{"formula": "magnesium silver antimonide Mg3AgSb3", "sg": "P2_1", "xc": "r²SCAN+rVV10", "volume [Å³ per atom]": 27.2}
{"formula": "copper cobalt oxide CuCo3O4", "sg": "P-3m1", "xc": "r²SCAN+U", "largest atomic moment [μB]": 2.62, "magnetisation [T]": 0.28, "size of the spin polarisation at Fermi level [%]": 99, "lead of parallel spins over the best other order [meV per magnetic atom]": -4}
{"formula": "CaTiRhAgBi3", "sg": "Pmm2", "xc": "r²SCAN", "volume [Å³ per atom]": 24.3}
{"formula": "zirconium tin oxide ZrSn2O4", "sg": "C2/m", "xc": "HSE", "computed band gap [eV]": 2.15}
{"formula": "titanium tungsten carbide TiWC2", "sg": "P4/mmm", "xc": "r²SCAN", "bulk modulus [GPa]": 333}
{"formula": "HoCdMnScO6", "sg": "P2_1", "xc": "r²SCAN+U", "remark": "4f levels left out", "computed band gap [eV]": 2.72}
{"formula": "samarium copper oxide Sm2Cu3O6", "sg": "C2/m", "xc": "r²SCAN+U", "density [g/cm³]": 7.33, "energy above competing phases [meV/atom]": 42}
{"formula": "spinel cadmium gallate", "xc": "r²SCANh", "energy of formation [eV per atom]": -1.88, "measured": "formation enthalpy -1355 kJ/mol (298 K)"}